compound, space group, case, method, result
Co2Fe4NiPt, "C2/m, no. 12", -, EAM (force field), V/N 11.5 A^3/atom
In4S2SeTe, "P3m1, no. 156", ordered P3m1 structure with 25% unlike-atom pairs, PBE+D3(BJ), lattice parameter a 4.031 Å; cell parameter along the c axis 16.66 Å; ρ_calc 5.170 g/cm^3; mean nearest-neighbour (NN) spacing 2.650 Å
Ge3Hf5, "P63/mcm, no. 193", "-1.5% equibiaxial strain in (10-10), other strain components zero", r2SCAN meta-GGA, average DOS within approximately ±0.4 eV of the Fermi level 0.432 states/eV per atom; strain energy 9.651 meV per atom; mean in-plane normal stress in the tension-positive convention -5.448 GPa
N3Sc2Y, "P-3m1, no. 164", -2% axial strain in the [0001] direction, r2SCAN meta-GGA, V/N 12.3 A^3/atom
Fe2Pt3Ni3, Pmm2, +1.6% biaxial strain in the (001) plane, DFT (PBE), average DOS within approximately ±0.2 eV of the Fermi level 0.824 states/eV per atom; spin polarization ratio near the Fermi energy -55.67 %; largest on-site spin moment 3.059 μ_B; strain energy 6.379 meV per atom; mean in-plane normal stress in the tension-positive convention 4.958 GPa
Ga2Al2GeO8, C2/m, -0.5% uniaxial strain along [010], DFT (PBEsol), lattice parameter a 11.96 Å; b lattice parameter 2.940 Å; cell parameter along the c axis 9.307 Å; ρ_calc 4.883 g/cm^3; mean nearest-neighbour (NN) spacing 1.846 Å; minimum distance from Ge to its nearest neighbors 1.847 Å
As4Cu7Mn, "P-42m, no. 111", under 1 GPa pressure, DFT (PBE), average DOS within approximately ±0.4 eV of the Fermi level 0.350 states/eV per atom; spin polarization ratio near the Fermi energy 28.11 %; largest on-site spin moment 2.712 μ_B
FeCo2NiAl8, P4/mmm, at 4 GPa, DFT (PBEsol), V/N 14.4 A^3/atom